First-principles data

When Ca₉Sb₂(BO₃)₃As in P6₃/mcm is calculated with DFT-r2SCAN, the mass per unit volume is 3.33 g cm⁻³, the E_hull (compound itself excluded from the hull) is 4 meV atom⁻¹ and the cohesive energy is 5.56 eV/atom. When β-Mg₂P₂O₇ in C2/m (spin-restricted) is calculated with r²SCAN+U, the mass per unit volume is 3.15 g cm⁻³. In the lab, Mg2P2O7 (monoclinic, P21/c) shows a density of 3.06 g/cm³. We ran DFT-r2SCAN on CaPb₂Bi₂ in R-3m and found that its mass per unit volume is 8.26 g cm⁻³, its E_hull (compound itself excluded from the hull) is -15 meV atom⁻¹, its cohesive energy is 2.84 eV/atom and its DOS(EF) is 0.06 per eV per atom. When KZn₇Pd₇NbF₄₈ in P1 is calculated with r²SCAN0, the mass per unit volume is 4.64 g cm⁻³ and the E_hull (compound itself excluded from the hull) is 25 meV atom⁻¹. We ran DFT-r2SCAN on Ti₃Pt₂C₂ in R-3m and found that its mass per unit volume is 10.48 g cm⁻³, its E_hull (compound itself excluded from the hull) is 92 meV atom⁻¹, its cohesive energy is 6.69 eV/atom and its DOS(EF) is 0.38 per eV per atom. We ran r²SCAN+rVV10 on SrBi₂Se₄ in Pnma and found that its mass per unit volume is 6.59 g cm⁻³, its E_hull (compound itself excluded from the hull) is 4 meV atom⁻¹ and its cohesive energy is 3.53 eV/atom. When CaBe(CO₃)₂ in P-4 is calculated with DFT-r2SCAN, the mass per unit volume is 2.02 g cm⁻³ and the cohesive energy is 5.98 eV/atom. We ran DFT-r2SCAN on Nb₂MoIn in I4/mmm and found that its mass per unit volume is 8.49 g cm⁻³, its cohesive energy is 5.26 eV/atom and its DOS(EF) is 0.685 per eV per atom. We ran DFT-r2SCAN on Sc₂B₃C in Cmcm and found that its mass per unit volume is 3.59 g cm⁻³, its E_hull (compound itself excluded from the hull) is 77 meV atom⁻¹, its cohesive energy is 6.44 eV/atom and its DOS(EF) is 0.20 per eV per atom. When Rb₂CdSn₂S₄ in Iba2 is calculated with DFT-r2SCAN, the mass per unit volume is 3.81 g cm⁻³, the E_hull (compound itself excluded from the hull) is 56 meV atom⁻¹ and the cohesive energy is 3.19 eV/atom. We ran DFT-r2SCAN on Lu2(CN2)3 in C2/m and found that its mass per unit volume is 4.64 g cm⁻³, its E_hull (compound itself excluded from the hull) is 8 meV atom⁻¹ and its cohesive energy is 6.38 eV/atom. We ran DFT-r2SCAN on KLaCuH5 in Ama2 and found that its mass per unit volume is 3.56 g cm⁻³, its E_hull (compound itself excluded from the hull) is 36 meV atom⁻¹ and its cohesive energy is 2.95 eV/atom. When Ho₇Pt₃ in P6₃mc is calculated with DFT-r2SCAN, the mass per unit volume is 11.17 g cm⁻³ and the DOS(EF) is 1.094 per eV per atom. When Co₃Ga₄ in Cmmm is calculated with DFT-r2SCAN, the mass per unit volume is 8.59 g cm⁻³, the E_hull (compound itself excluded from the hull) is 45 meV atom⁻¹, the cohesive energy is 3.80 eV/atom and the DOS(EF) is 0.32 per eV per atom. When Hf4C3 in Pm-3m is calculated with DFT-r2SCAN, the mass per unit volume is 12.62 g cm⁻³, the E_hull (compound itself excluded from the hull) is 132 meV atom⁻¹, the cohesive energy is 7.75 eV/atom and the DOS(EF) is 0.20 per eV per atom. We ran r²SCAN+rVV10 on SrTh₂SiBiSb in P3m1 and found that its mass per unit volume is 7.72 g cm⁻³, its E_hull (compound itself excluded from the hull) is 61 meV atom⁻¹, its cohesive energy is 5.07 eV/atom and its DOS(EF) is 0.21 per eV per atom.